Computed values

| formula | space group | case | functional | remark | result |
|---|---|---|---|---|---|
| wurtzite AlN | P63mc | Ca on Al's site next to Y on Al's site | r²SCAN | - | complex binding energy (Ca_{Al}• + Y_{Al}× -> (Ca_{Al}–Y_{Al})•, positive if bound) 0.02 eV; complex binding energy (Ca_{Al}× + Y_{Al}× -> (Ca_{Al}–Y_{Al})×, positive if bound) -0.05 eV; complex binding energy (Ca_{Al}′ + Y_{Al}× -> (Ca_{Al}–Y_{Al})′, positive if bound) -0.10 eV |
| CmTeI | Pmmn, #59 | - | r²SCAN+rVV10 | - | layer exfoliation energy 13.5 meV Å⁻²; exfoliation energy 62 meV atom⁻¹; ionisation energy of the monolayer 6.01 eV |
| MoMnAs2 | Pmn21 | (010) surface, ending in As over MoMn | r²SCAN | - | direction-averaged surface stress (tensile positive) 1.1 N/m |
| MgHg₂CdTe₄ | I4̄2m, #121 | neutral vacancy on the Te sublattice, Te-rich | r²SCAN+rVV10 | - | total magnetic moment change ΔM 0.0 μ_B |
| SrIn2P2 | P63/mmc | self-trapped electron | r²SCAN+rVV10 | no self-trapped carrier was found | self-trapping energy EST 0.00 eV |
| YCu₄Al₈(110) slab | I4/mmm, #139 | terminated by 2 Al, with 2 Al and 2 Cu beneath | r²SCAN | - | WF 4.43 eV |
| α-zirconium monosilicide | - | dilute P solute | r²SCAN | it replaces Si | enthalpy of dissolution per solute atom at saturation 0.77 eV; solute relaxation volume -2.3 Å³ per solute atom |
| BaHfN2 | P4/nmm | Hf vacancy | r²SCAN with HSE06 band edges | further charges may be stable | transition level ε(3-/4-) measured from the VBM 1.66 eV; transition level ε(3-/4-) measured down from the CBM 0.63 eV |
| ZnBe₃Se₄(100) slab | P4̄3m, #215 | terminated by half a layer of Be, with 2 Se beneath, from the bulk band edges | HSE | - | ionization potential (IP) 6.11 eV |
| C₁₂H₈Ca₂O₆(011) slab | P2₁/c, #14 | HO-terminated, with H, CH, C (out of CH), C (out of CHO) and H₂O beneath, from the bulk band edges | r²SCAN+rVV10 | - | electron affinity (EA) 3.31 eV |
| brannerite-type cadmium metavanadate | C2/m, #12 | N substitutional on O, site 4i at 0.33 0 0.87 | HSE | - | transition level ε(3+/2+) measured from the VBM 1.27 eV; transition level ε(3+/2+) measured down from the CBM 2.42 eV |
| Na₂CrO₄·4H₂O(001) slab | P2₁/c, #14 | terminated by half a layer of Na, with H, O, O, H, NaOH, O₂H₂, OH, H, H, 2 O, Cr, Cr, 2 O, H, H, OH, O₂H₂, NaOH, H, O, O, H, 2 Na and H beneath | r²SCAN | - | surface energy σ 0.29 J m⁻² |
| LaPt₂Sn₂(100) slab | P2₁/m, #11 | Sn-terminated, with PtSn beneath | r²SCAN | - | direction-averaged surface stress (tensile positive) 2.1 N/m |
| Mg₃V₂O₈ (magnesium orthovanadate) | Cmce, #64 | neutral vacancy on the vanadium sublattice, V-rich | r²SCAN | - | formation energy without structural relaxation 17.32 eV; total magnetic moment change ΔM 1 μ_B |
| Pb₀.₃₇₁Ge₀.₆₂₉Te | Fm3̄m, #225 | random alloy | r²SCAN+rVV10 | The cell didn't keep the structure that is given, since the atoms of one kind of site moved 0.16 Å together, so its values are those of a distorted form | E_form -0.18 eV atom⁻¹ |
| 4H-SiC | P63mc | N on C's site | HSE | shallow levels aren't counted | lowest-energy charge state throughout the bandgap 1 e |